{"formula": "wurtzite cadmium monosulfide", "case": "Ag at an interstitial site (Agᵢ)", "xc": "r2SCAN+rVV10 with HSE06 band edges + a hydrogenic model with r2SCAN's band mass", "remark": "a lower state may be missing; less sure for a partly filled d or f shell", "E(1+/0) - E_VBM [eV]": 2.20, "E_CBM - E(1+/0) [eV]": 0.03}
{"formula": "La-doped ferroelectric orthorhombic HfO₂ (Pca2_1, 12.5% of cation sites) with charge-compensating vacancies on 3.12% of the O sites and the dopants successively filling adjacent cation planes perpendicular to the a axis", "case": "Hf₂₈La₄O₆₂ periodic cell, no epitaxial constraint, relaxed lattice", "xc": "r2SCAN+rVV10", "Q_Bader(La), mean [e]": 2.14, "Q_Bader(Hf), mean [e]": 2.72, "Q_Bader(O), mean [e]": -1.37}
{"formula": "HfSiO₄ in non-crystalline form", "case": "reaction Si-O + HCl → Si-Cl + H-O of one molecule with one Si-O bond, one reaction site chosen for a low transition state: 1.57 Å bond, attacked Si 4-fold coordinated by O, leaving O linked to 1 Si and 1 Hf at 163° from the bond", "xc": "r2SCAN+rVV10", "remark": "a learned potential made the glass; other bonds change too; the molecule splits at another bond first; the attacked bond doesn't fully break", "ZPVE contribution to the reaction energy ΔEr (w.r.t. the gas-phase reactant and guest-free glass) [eV]": 0.16}
{"formula": "SiO₂(101) (α-cristobalite, 4.9 F/nm²)", "case": "etch step (*O)SiF3 + HF(g) + NH3(g) → *OH + NH3(g) + SiF4(g) (HF breaking the last Si-O back bond, with NH3 as the proton's relay; once the site has reacted with 2 HF), 1.63 nm² surface cell", "xc": "HSE06-D3(BJ)//r2SCAN+rVV10 with a ωB97M-V cluster correction", "remark": "not checked against measurements", "overall reaction energy (isolated reactants to isolated products) [eV]": -0.18, "ΔE_rxn from isolated reactants to adsorbed products (before desorption) [eV]": -1.17, "combined desorption energy of the two volatile products [eV]": 1.00}
{"formula": "amorphous In-Zn oxide (In:Zn = 2:1)", "case": "O atom (neighbours In at 2.13 Å (which has 5 O), In at 2.22 Å (5 O), In at 2.25 Å (5 O), In at 2.31 Å (6 O); 2.76 Å from the defect) at an O vacancy (charge +2; the missing O was bonded to 3 In; nearest metals In at 2.2 Å, In at 2.2 Å, In at 2.8 Å, In at 3.3 Å and In at 3.6 Å), 1 eV broadening, energy scale calibrated to ZnO's measured peak", "xc": "LAK with a full core hole on r2SCAN geometries", "remark": "such values missed their lab check; a learned potential made the glass; includes a lasting rearrangement of the glass", "O K-edge absorption threshold (taken at a cross-section of 0.25 Mb) [eV]": 531.33, "spectral centroid Ec of the oxygen K-edge absorption in the range 528 to 548 eV [eV]": 538.00, "position of the 1st of 3 absorption peaks at the O K edge [eV]": 533.4, "E_peak (O K-edge XAS, 2nd of 3 peaks) [eV]": 538.6, "position of the 3rd of 3 oxygen K-edge X-ray absorption peaks [eV]": 542.7}
{"formula": "Ir(CH2CHCHCH)Cp adsorbed on Ir(100)", "xc": "rev-vdW-DF2", "remark": "this method missed its lab check", "E_form (ref. Ir(s), CH₄(g), H₂(g)) [eV]": 6.79}
{"formula": "surface-fluorinated α-Al₂O₃(0001), 15.3 F nm⁻²", "case": "reaction Al* + 3 F* + 2 iPrOH(g) → Al vacancy + AlF(OiPr)2(g) + 2 HF(g) at a top Al atom (originally bonded to 3 O and 3 F), 1.37 nm² surface cell", "xc": "HSE06-D3(BJ)//r2SCAN+rVV10", "remark": "r2SCAN+rVV10 missed its lab check on which materials etch", "energy of the overall reaction per atom removed [eV]": 5.49}
{"formula": "hydroxylated m-HfO₂(001) surface with 7.6 nm⁻² of bridging OH", "case": "reaction O-AlMeCl* + H2O → O-AlCl(OH)* + CH4 (co-reactant's ligand exchange; following O-H* + AlMe2Cl → O-AlMeCl* + CH4; the grafted Al is bonded to two O and one OH of the surface), 1.06 nm² supercell", "xc": "HSE06-D3(BJ)//r2SCAN+rVV10", "calculated HOMO–LUMO gap of the thin slab before reaction (including surface states) [eV]": 5.11, "pre-reaction HOMO level of the slab relative to E_vac [eV]": -7.44, "E_LUMO − E_vac of the slab before reaction [eV]": -2.34, "calculated HOMO–LUMO gap of the thin slab after reaction (including surface states, any gaseous by-product removed) [eV]": 5.66, "E_HOMO − E_vac of the slab after the reaction step with any gaseous product removed [eV]": -7.97, "vacuum-referenced LUMO level of the slab after the step and desorption of any gaseous product [eV]": -2.32}
{"formula": "the reaction RuO4* → RuO3* + O* on Ru/Si-terminated CsCl-type RuSi(110) precovered with 4.1 I per nm²", "case": "0.97 nm² cell", "xc": "rev-vdW-DF2", "remark": "the surface itself rearranges; the layer rearranges into a higher form than its reference, and a lower one may exist; an earlier saddle may be higher", "dTS(Ru-O), breaking bond [Å]": 2.87, "ν_imag of the transition state (magnitude, slab frozen) [cm⁻¹]": 111, "net adsorbate charge at the transition state from Bader analysis [e]": -3.69, "ZPE difference between transition state and initial state [eV]": -0.01}
{"formula": "4H-SiC(0001), with one OH on each top Si atom", "case": "ordered monolayer of the silanetriol C12H12O3Si (O-H* + R-Si(OH)3 → O-Si(OH)2R* + H2O, R = biphenyl-4-yl), 4.88 molecules per nm², 2 per cell", "xc": "rev-vdW-DF2", "remark": "this kind of calculation missed its lab check; on the hexagonally stacked one of this polytype's two terraces; the silanes aren't cross-linked; a packing that reacted further is lower, so the layer may not last", "adlayer thickness from the outermost atom of the uncoated surface to that of the adsorbates, disregarding hydrogen [Å]": 10.3}
{"formula": "ordered Hf₀.₅Zr₀.₅O₂", "sg": "Pc", "case": "N-N pair (N_O–N_O), polar orthorhombic phase, Hf and Zr in alternating (001) planes, charge state -1, S = 1/2, at the O site with 2 Hf and 1 Zr neighbours (mean 2.11 Å) and the O site with 2 Hf and 2 Zr neighbours (mean 2.19 Å), approximate C1 symmetry", "xc": "r2SCAN on HSE06 geometries", "remark": "this charge is never the stable one", "total spin population on the Hf atoms [electrons]": -0.01, "total spin population on the N atoms [electrons]": 0.87, "total spin population on the O atoms [electrons]": 0.15, "total spin population on the Zr atoms [electrons]": -0.01}
{"formula": "Pt(MeCp)Me3 adsorbed on hydroxylated β-Ga2O3(010), with 5.8 terminal OH and 5.8 bridging OH per nm²", "case": "adsorbed as the whole molecule, 0.73 per square nanometre", "xc": "RPBE-D3//r2SCAN+rVV10", "remark": "not checked against measurements", "adsorption energy E_ads (negative = exothermic) [eV]": -0.84}
{"formula": "amorphous In-Ga-Zn-O (In:Ga:Zn = 1:4:1)", "case": "O atom (bonded to 2 In and 1 Ga at 1.85 to 2.13 Å), pristine, quenched model 8", "xc": "r²SCAN", "remark": "such values missed their lab check; a learned potential made the glass", "¹⁷O NMR quadrupolar coupling parameter C_Q [MHz]": 4.86, "electric-field-gradient (EFG) asymmetry η": 0.34}
{"formula": "cubic yttrium sesquioxide", "case": "Ge-for-Y substitution (Ge_Y), Y site in a shell of 6 O, mean radius 2.28 Å, charge states -1 and -2 with net moments of 0 μB and 1 μB respectively, the -1 state being metastable", "xc": "HISS", "remark": "one vibration describes it poorly; such barriers missed their lab check, and real ones can be far lower", "electron capture barrier Eb (classical, CCD, initial charge state q = -1) [eV]": 0.14}
{"formula": "amorphous In-Ga-Zn-O (In:Ga:Zn = 10:1:1)", "case": "O atom (bonded to 4 In; 3.15 Å from the defect) at an O vacancy (charge 0; the missing O was bonded to 4 In; nearest metals In at 1.4 Å, In at 2.1 Å, In at 2.2 Å, In at 2.5 Å and In at 3.8 Å)", "xc": "r²SCAN", "remark": "such values missed their lab check; a learned potential made the glass; it may ionize in a larger cell", "¹⁷O NMR quadrupolar coupling parameter C_Q [MHz]": -1.93, "electric-field-gradient (EFG) asymmetry η": 0.76}
{"formula": "bare Ru(0001)", "case": "band of the symmetric C-H stretch of CH3 bonded to three Ru (3 modes per cell) at the reacting site after the step AlMe2* → AlMe* + Me* (earlier: AlMe3 monomer dissociates at its bond to Me), 1.0 nm² cell", "xc": "r2SCAN+rVV10", "remark": "not checked against measurements; one Me had left the Al atom beforehand, which the equation doesn't show; the product may have lower forms", "IR band intensity per simulation cell (electric field along the surface normal) [km/mol]": 1.5}
{"formula": "amorphous In-Ga-Zn-O (In:Ga:Zn = 2:3:1)", "case": "O atom (bonded to 2 In and 1 Ga; 2.44 Å from the defect) at interstitial H (charge +1; as a hydroxyl; nearest metals Ga at 2.4 Å, Ga at 2.5 Å, Ga at 3.2 Å, Ga at 3.2 Å and In at 3.5 Å)", "xc": "HSE06 on r2SCAN geometries", "remark": "such values missed their lab check; a learned potential made the glass; includes a lasting rearrangement of the glass", "¹⁷O NMR quadrupolar coupling parameter C_Q [MHz]": 6.84}
{"formula": "tungsten substituted for scandium at the symmetrical Σ11 (113)[1-10] tilt boundary in Al₃Sc with the L1_2 structure", "case": "area per solute atom of 1.11 nm²", "xc": "RPBE", "remark": "not checked against measurements", "change in ideal work of separation per segregant atom, Rice-Wang thermodynamic model, segregant at its most favourable site on either fracture surface (negative if embrittling) [eV]": 0.17}
{"formula": "fluorinated rutile GeO₂(110) with 5.6 terminal F/nm² and 5.6 bridging F/nm², plus 3.7 adsorbed HF/nm²", "case": "1.07 nm² surface cell", "xc": "RPBE//r2SCAN+rVV10", "remark": "a rebuilt layer, which a real surface needn't reach; sensitive to the slab's thickness", "modification-induced vacuum level shift, measured against the potential deep inside the slab [eV]": -0.32}
{"formula": "CH₃ adsorbed on Si-terminated tetragonal MoSi₂(112) precovered with 1.8 C₆H₆ per nm²", "case": "surface cell area 1.65 nm²", "xc": "rev-vdW-DF2", "remark": "this method missed its lab check on clean surfaces; an adsorbed state may be short-lived; the clean surface's cell may differ in width", "weakening of adsorption relative to the clean surface (positive if weaker) [eV]": 0.26}
{"formula": "Lu-doped polar orthorhombic ZrO₂ (Pca2₁) with Lu on 6.25% of cation sites and charge-compensating vacancies on 1.56% of O sites", "case": "ε = -2% (biaxial), (111) film, Zr₃₀Lu₂O₆₃ SQS supercell, uniform P reversal, spacer and polar layers trading places", "xc": "r2SCAN+rVV10", "remark": "this method missed its lab check; real films switch at far lower fields", "intrinsic coercive field from the maximum slope of the switching path, forward [MV/cm]": 8.7, "intrinsic Ec from the steepest slope of the path (backward) [MV/cm]": 6.2}
{"formula": "aqueous cleavage of the Si-N bond of SiCl(OH)2-NHSiH3 (a cluster model of nitride with leftover Cl) by H3PO4 with H3O⁺", "case": "3 more waters included explicitly, 1 mol dm⁻³ etchant with its components already associated, proceeds associatively", "xc": "PBE0-D3(BJ)/SMD//B3LYP-D4", "remark": "this method missed its lab check", "reactant-complex free energy at 25 °C, referenced to the free reactants [kJ mol⁻¹]": 19.1, "Gibbs free energy of the first transition state (Si-O bond formation) relative to the separated reactants at 25 °C [kJ mol⁻¹]": 36.0, "Gibbs free energy of the intermediate (adduct) relative to the separated reactants at 25 °C [kJ mol⁻¹]": 2.5, "ΔG(isolated reactants → transition state 2) for cleavage of the Si–N bond at 25 °C [kJ mol⁻¹]": 28.4, "ΔGPC relative to isolated reactants (T = 25 °C) [kJ mol⁻¹]": -38.0}
{"formula": "the reaction Ni(Me-amd)2* → Ni(Me-amd)* + Me-amd* on Ni/Si-terminated NiSi(111) precovered with 2.6 Si per nm²", "case": "1.54 nm² cell, Me-amd: N,N'-dimethylacetamidinate", "xc": "rev-vdW-DF2", "dTS(Ni-N), breaking bond [Å]": 2.59, "ν_imag of the transition state (magnitude, slab frozen) [cm⁻¹]": 45, "net adsorbate charge at the transition state from Bader analysis [e]": -1.50}
{"formula": "water attack on cluster-modeled HfO₂ (Hf(OH)F₂-OHf(OH)₃) with Hf-O bond rupture in aqueous solution", "case": "+3 explicit H2O, pure H2O, hydrolysis", "xc": "PBE0-D3(BJ)/SMD//B3LYP-D4", "remark": "this method missed its lab check; the change with temperature is unreliable; the metal has fewer neighbors than in many solids, so may react far more easily than its film; the metal may hold too few waters; ωB97M-V's barriers on metals are below measured ones; forms with a further bridge, which can be much lower, were left out", "log10 k (Eyring, per bond, k in s⁻¹, 80 °C, pure water)": 4.6, "log10 k (Eyring, per bond, k in s⁻¹, 160 °C, pure water)": 6.0}